Within r2SCAN, a Mn_{Cr} center in Cr1 In1 Pt6 (#123) (1 in 4) is found to have a cell parameter a of 3.958 angstrom, a c-axis lattice parameter of 7.920 angstrom, an avg. dopant–NN distance (12 neighbors) of 2.772 angstrom and a per-atom volume change ΔV/V0 of 0.101 %. Within PBEsol, Ba1 Pt1 Ti1 (#129) is found to have a mean density of states in a window of roughly ±0.2 eV centred on EF of 1.159 states/eV per atom, a VRH shear modulus G of 20.58 GPa, a modulus of elasticity (Hill average) of 54.46 GPa, a C11 of 106.6 GPa, a C12 of 42.39 GPa and a C13 of 35.49 GPa. Within optB88-vdW, a (001)-oriented Hg1 K1 S1 surface (#12) (14.2 Å film) is found to have an electron affinity χ of 2.27 eV. Ag1 Ca1 Ga4 (#12) was studied in HSE06, where its mean density of states in a window of roughly ±0.4 eV centred on EF equals 0.290 states/eV per atom.